Simulation summary

[DFT (r2SCAN)] La4Co2Ni in I-42d: ρλ along the worst axis = 71.1 ×10⁻¹⁶ Ω m²
[DFT (r2SCAN)] O12SbSc6 in R-3: Sb NQCC (absolute value) = 76.9 MHz, highest nuclear quadrupole resonance frequency of antimony = 23.1 MHz
[DFT (r2SCAN)] Li2O4PbRb2 in C2/m: avg. Bader charge (Rb) = 0.82 e, avg. Bader charge (Li) = 0.88 e, avg. Bader charge (Pb) = 1.96 e, avg. Bader charge (O) = -1.34 e
[DFT (r2SCAN)] Ba3O2S in P-3m1: density of states effective mass for electrons = 1.2 m₀, 300 K effective density of conduction-band states NC = 3.2e+19 cm⁻³, energy separation to the next conduction band = 1.58 eV, effective mass of holes = 2.0 m₀, valence band DOS mass = 3.6 m₀, effective density of states in the valence band at 300 K = 1.7e+20 cm⁻³
[DFT (r2SCAN)] InIrY2 in P4/mmm: C_abs/V of a small sphere in water (400–700 nm) = 18 μm²/μm³, C_abs/V of a small sphere in water (700–1350 nm) = 6.5 μm²/μm³
[r2SCAN+rVV10] Bi3Mg2Sr2 in C2/m: C46 = -2.1 GPa
[DFT (r2SCAN)] Co2Sb2ScTi in Pmn21: Co-projected spin moment magnitude from a calculation with spin-orbit coupling = 0.26 μ_B, total spin moment (SOC included) = 0.55 μB per formula unit
[DFT (r2SCAN)] Os2Ti5 in R-3m: C_abs/V of a small sphere in water (400–700 nm) = 7.4 μm²/μm³, C_abs/V of a small sphere in water (700–1350 nm) = 4.6 μm²/μm³
[r2SCAN+U] Ba3Mn2NbO9 in C2/m: valence-band separation Ev1 − Ev2 within the VBM spin channel = 0.48 eV
[r2SCAN+rVV10] Li2Se6Sn3U in C2/m, 119Sn Mössbauer spectrum: average isomer shift relative to CaSnO3 or SnO2 = 3.89 mm/s
[r2SCAN+U shifted to the HSE06 gap] O4ScVZn in C2/m: index of refraction for c-polarized light (589 nm) = 2.06, index of refraction for b-polarized light (589 nm) = 2.07, index of refraction for 589 nm light polarized perpendicular to the bc-plane = 2.10
[DFT (r2SCAN)] Ba8PdPt2Rh in Cmmm: G = 10.8 GPa, Young's modulus of elasticity = 28.1 GPa, ν = 0.30, ρ = 5.44 g cm⁻³, bulk modulus B = 23.7 GPa, universal anisotropy index (5G_V/GR + KV/KR − 6) = 0.17
[r2SCAN+rVV10] RbAgBiCl6 in C2: net magnetic moment μ = 0.00 μ_B/atom
[r2SCAN+U] CoLuO3Rb in Cmcm: m*h,∥c = 1.6 m₀, effective hole mass parallel to a = 1.7 m₀
[DFT (r2SCAN)] CaLaNi2Si4 in Amm2: C44 = 71.7 GPa, C55 = 84.4 GPa, C66 = 56.7 GPa
[r2SCAN + spin-orbit coupling] Br3ClHgRb2 in Immm: spin-splitting energy ΔE (VB) = 0.00 meV, valence-band linear Rashba/Dresselhaus spin-splitting coefficient = 0.00 eV Å, conduction-electron spin splitting = 0.00 meV, conduction-band spin-splitting coefficient α = 0.00 eV Å